DFT results

Q: What does rev-vdW-DF2 give for the band of the O-H stretch of hydrogen-bonded OH bonded to Si (one mode per cell) at the reacting site before the step O-HfCl3* + tBuOH → O-HfCl2(OtBu)* + HCl (earlier: HfCl4 binds at O-H and loses Cl as HCl) on α-cristobalite SiO2(101) with 4.9 single silanols per nm² (1.6 nm² cell) (remark: such values missed their lab check in r2SCAN+rVV10)?
A: The harmonic frequency is 3487 1/cm.

Q: What does rev-vdW-DF2 give for the band of the antisymmetric N-H stretch of weakly hydrogen-bonded NH2 bonded to Si (one mode per cell) at the reacting site after the step N-H* + N-Hf(NH2)3* → (N)2Hf(NH2)2* + NH3 (earlier: HfCl4 binds at N-H and loses Cl as HCl, then NH3 replaces the grafted group's Cl with NH2, releasing HCl (three times)) on β-Si₃N₄(0001) with NH₂ and NH coverages of 6.0 and 6.0 nm⁻² (cell area 1.5 nm²) (remark: such values missed their lab check in r2SCAN+rVV10; the product may have lower forms)?
A: The harmonic frequency is 3506 1/cm.

Task: estimate the rev-vdW-DF2 result for the band of the bend of OH bonded to two Hf (the 2nd highest in wavenumber of 6 such; one mode per cell) at the reacting site before the step O-H* + O-HfCl3* → (O)2HfCl2* + HCl (earlier: HfCl4 binds at O-H and loses Cl as HCl) on amorphous HfO₂ with 6.7 OH/nm² (cell area 1.2 nm²) (remark: such values missed their lab check in r2SCAN+rVV10; one small patch, and a learned potential made the glass).
Answer: harmonic frequency 905 1/cm

Task: estimate the rev-vdW-DF2 result for the band of the in-plane vibration of H bonded to three Mo (the lower in wavenumber of 2 such; one mode per cell) at the reacting site after the step aniline → NHPh* + H* (aniline dissociates at a bond to H) on clean (110) surface of molybdenum (cell area 1.1 nm²) (remark: such values missed their lab check in r2SCAN+rVV10; the product may have lower forms).
Answer: harmonic frequency 754 1/cm

Q: What does r2SCAN give for the As–B complex (As_N–B_Ga) in gallium nitride (charge +1, Cs symmetry, local vibrational mode: the 5th highest of 7, mainly a stretch of As-B, in a phonon gap) (remark: its lab check passed, but had no case like this)?
A: The harmonic vibrational frequency is 456 1/cm, the harmonic LVM frequency for ¹⁰B instead of ¹¹B at the defect B site is 463 1/cm and the harmonic frequency ω with nitrogen-15 substituted for one nitrogen-14 atom at a distance of 1.58 Å from the defect's boron is 450 1/cm.

Q: What does r2SCAN+rVV10 give for the band of the bend of CH bonded to two C and two Ru (mixed with the bend of CH bonded to two C and Ru; the higher in wavenumber of 2 such; one mode per cell) at the reacting site after the step RuCp2 → Ru(C5H5)* + C5H5* on clean (0001) surface of ruthenium (cell area 1.0 nm²) (remark: such values missed their lab check in r2SCAN+rVV10; the product may have lower forms)?
A: The harmonic frequency is 893 1/cm.

Q: What does PBEsol give for the band of the bend of SnH bonded to three Si (2 modes per cell) at the reacting site before the step H* + H* → H2(g) (at the two atoms of one dimer (Si-H and Sn-H)) on otherwise clean Si(001)-2×1 (2.4 nm² cell)?
A: The intensity-weighted average harmonic wavenumber is 441 1/cm.